gallium aluminum nitride GaAl3N4 in Cm by PBEsol -> unit-cell edge length a 11.45 angstrom, lattice constant b 3.130 angstrom, length of lattice vector c 5.417 angstrom, crystallographic density Dx 4.013 g/cc, mean NN distance 1.898 angstrom, β angle of the conventional unit cell 118.2 deg
Ca2AuAs in Fm-3m, +1.5% biaxial strain in the (110) plane by HSE06 -> calculated lowest direct band-gap energy E_dir 0.348 eV
As3B2Ga in P3m1 by PBEsol -> atomic volume 16.4 Å³/atom
scandium yttrium nitride ScYN2 in P4/mmm by MACE-MPA-0 (machine-learned potential) -> frequency of the lowest Γ-point optical mode (negative values denote imaginary frequencies) -81.60 1/cm
rhombohedral bismuth by PBE -> highest Γ-point phonon frequency of the simulation cell 100.6 1/cm
Li3As in P63/mmc by WC -> C33 92.03 GPa, C44 23.99 GPa
Ti2GaAl intermetallic in Cmmm by PBE -> atomic volume 16.0 Å³/atom
boron nitride (BN) in Fmm2, -3% uniaxial strain along [010] by PBEsol -> CBM effective mass 0.45 mₑ
zirconium titanate (ZrTiO4) in P-4m2, at 5 GPa by PBEsol -> atomic volume 10.1 Å³/atom
rhombohedral bismuth ferrite in R3c, at 7.5 GPa by r²SCAN -> net spin moment 0.00 μ_B/atom; vs expt.: BiFeO3 (perovskite): saturation moment per atom = 0.01 μB (in a saturating field, 5 K, weak ferromagnetism of canted antiferromagnet, epitaxial film, SQUID magnetometry)
indium aluminum nitride InAl2N3 in P3m1, +1% uniaxial strain along [11-20] by PBE -> frequency of the lowest Γ-point optical mode (negative values denote imaginary frequencies) 106.8 1/cm
O6Sc2SiZn in I4/m, at 4 GPa by rigid-ion Morse (force field) -> atomic volume 10.1 Å³/atom